First-principles data

Compound & Case & Theory & Remark & Computed thin-slab band gap including surface states at the transition state [eV] \\
\hline
low-cristobalite SiO2(101) carrying 4.9 single (Q³) SiOH groups per 100 Å² & reaction O-BCl2* + N2H4 → O-BCl(NHNH2)* + HCl (co-reactant's ligand exchange; following O-H* + BCl3 → O-BCl2* + HCl; the grafted B is bonded to one O of the surface), lateral cell size 1.63 nm² & HSE06-D3(BJ)//r2SCAN+rVV10 & the saddle covers only part of the step & 6.13 \\